{"formula": "the second intermediate in the aqueous cleavage of the Ge-Ge bond of GeH(GeH3)(OH)-GeH3 (a cluster model of germanium) by F⁻ with NH4⁺", "case": "3 further explicit waters, etchant at 1 mol/L, its parts already together, direct path with no adduct; at this point: with the bond broken and a new group on the center", "xc": "ωB97M-V/SMD//B3LYP-D4", "intrinsic atomic orbital charge on the central Ge [e]": 1.07, "intrinsic atomic orbital charge on the leaving Ge [e]": -0.39, "Ge-F Wiberg bond order (new bond)": 0.50}
{"formula": "second intermediate in the aqueous cleavage of the Ge-Ge bond of GeH(OH)2-GeH3 (a cluster model of germanium) by HF2⁻ with NH4⁺", "case": "3 further explicit waters, etchant at 1 mol/L, its parts already together, associative path; at this point: with the bond broken and a new group on the center", "xc": "ωB97M-V/SMD//B3LYP-D4", "intrinsic atomic orbital charge on the central Ge [e]": 1.55, "intrinsic atomic orbital charge on the leaving Ge [e]": -0.35, "Ge-F Wiberg bond order (new bond)": 0.61}
{"formula": "the second transition state in the aqueous cleavage of the Ge-Ge bond of GeH3-GeH3 (a cluster model of germanium) by OH⁻ with N(CH3)4⁺", "case": "3 further explicit waters, etchant at 1 mol/L, its parts already together, direct path with no adduct; at this point: H transfer", "xc": "ωB97M-V/SMD//B3LYP-D4", "remark": "a structure keeps a stray imaginary mode", "intrinsic atomic orbital charge on the central Ge [e]": 0.78, "intrinsic atomic orbital charge on the leaving Ge [e]": -0.06}
{"formula": "third transition state in the aqueous cleavage of the Ge-Ge bond of Ge(GeH3)2F-GeH3 (a cluster model of germanium) by OH⁻", "case": "3 further explicit waters, etchant at 1 mol/L, associative path; at this point: H transfer", "xc": "ωB97M-V/SMD//B3LYP-D4", "intrinsic atomic orbital charge on the central Ge [e]": 0.95, "intrinsic atomic orbital charge on the leaving Ge [e]": -0.07}
{"formula": "third oxidation transition state of the Ge-Si bond in the SiGe model cluster Ge(SiH₃)(OH)F-SiH₃ with aqueous H₂O₂", "case": "3 further explicit waters, etchant at 1 mol/L, multistep oxidation; at this point: Ge-O forms, O-O breaks and 3 H transfers", "xc": "ωB97M-V/SMD//B3LYP-D4", "intrinsic atomic orbital charge on the central Ge [e]": 0.53, "intrinsic atomic orbital charge on the leaving Si [e]": 1.02, "Ge-O Wiberg bond order (forming bond)": 0.22}
{"formula": "third transition state in the aqueous cleavage of the Ge-Ge bond of Ge(GeH3)(OH)2-GeH3 (a cluster model of germanium) by OH⁻", "case": "1 further explicit water, etchant at 1 mol/L, associative path; at this point: H transfer", "xc": "ωB97M-V/SMD//B3LYP-D4", "intrinsic atomic orbital charge on the central Ge [e]": 1.33, "intrinsic atomic orbital charge on the leaving Ge [e]": -0.06}
{"formula": "intermediate in the aqueous cleavage of the Ge-H bond of Ge(GeH3)3-H (a cluster model of germanium) by OH⁻ with N(CH3)4⁺", "case": "3 further explicit waters, etchant at 1 mol/L, its parts already together, direct path with no adduct; at this point: with the bond broken and a new group on the center", "xc": "ωB97M-V/SMD//B3LYP-D4", "intrinsic atomic orbital charge on the central Ge [e]": 0.44, "intrinsic atomic orbital charge on the leaving H [e]": -0.61, "Ge-O Wiberg bond order (new bond)": 0.75}
{"formula": "fifth transition state in the aqueous cleavage of the Ge-N bond of GeF3-NHGe(OH)3 (a cluster model of the oxidised surface of a nitride of Ge) by acid hydrolysis with H3O⁺", "case": "3 further explicit waters, etchant at 1 mol/L, associative path; at this point: Ge-N breaks", "xc": "ωB97M-V/SMD//B3LYP-D4", "intrinsic atomic orbital charge on the central Ge [e]": 1.90, "intrinsic atomic orbital charge on the leaving N [e]": -0.96}